Simulation summary

Compound  Space group  System  Functional  Remark  Result  expt.
Ba2LaAg5Se6  C2/m  -  AMSET (on r²SCAN's bands)  -  mobility of electrons in the photodiode 13.3 cm²/(V s); mobility of holes in the photodiode 11.7 cm²/(V s)  -
MoScO₄  No. 60  -  r²SCAN0  -  volume 11.3 Å³/atom  -
half-Heusler FeTiSb  -  (210) face  r²SCAN+rVV10  -  work function 3.96 eV  -
scheelite SrWO4  I41/a  -  hybrid DFT (HSE06)  -  theoretical least direct gap 6.05 eV; theoretical band gap with spin-orbit coupling 6.01 eV  -
Zn₂MgSe₃  No. 9  -  G0W0 with spin-orbit coupling  -  theoretical band gap 3.14 eV  -
VMg₄O₅  No. 166  -  r²SCAN+U  -  magnetic moment 0.00 μB/atom  -
defect chalcopyrite ZnGa2Te4  I-4  -  at 0 K, r²SCAN  -  largest clamped Pockels coefficient r 6.04 pm/V; largest clamped n³r over the permittivity along the field 13.93 pm/V; clamped n³r in the best direction 161.3 pm/V  -
ErPdIn  P-62m  -  phonons alone in r²SCAN, at 300 K  -  mean free path of electrons at 300 K in r2SCAN, with any correction for spin-orbit coupling 4.4 nm; phonon-limited resistivity at 300 K in r2SCAN, with any correction for spin-orbit coupling 48.01 μΩ cm  -
BaGa₂O₉P₂  No. 5  -  r²SCAN+U  -  density 4.35 g/cm³; energy above competing phases 92 meV/atom  -
rock-salt yttrium nitride  No. 225  -  HSEsol  -  theoretical band gap 0.97 eV  band gap 1.5 eV
ZrCuSiAs-type MnLaAsO  -  -  DFT (r2SCAN)  -  free path beyond which half of the heat is carried at 300 K by the Boltzmann equation in r2SCAN 41.1 nm; share of the heat-carrying phonons' scattering that is by four-phonon collisions at 300 K by the Boltzmann equation in r2SCAN 6.5 %  -
Nb₂CaO₄  No. 57  -  an optimally tuned hybrid (PBE-based)  -  tuned share of exact exchange at short range 12.5 %; spread of the Wannier function that it's tuned on 5.18 Å²  -
NiV11O18  P1  -  DFT (r2SCAN)  -  width of the hyperbolic range of photon energy 0.00 eV; chroma C* 12; lightness L* 43; redness a* 5; yellowness b* -11; least plasma energy over polarisations 0.37 eV  -
MgHo₄S₇  No. 12  -  r²SCAN+rVV10  4f moments left out  magnetic moment 0.00 μB/atom  -
Al₂S₃ (aluminum sulfide)  No. 164  -  HSE06+D3  -  formation energy -1.19 eV/atom  Al2S3 (P61): formation enthalpy -172.9 kcal/mol (298 K, combustion microbomb calorimetry)
Zr₂N  No. 136  -  DFT (r2SCAN)  -  magnetic moment 0.00 μB/atom  -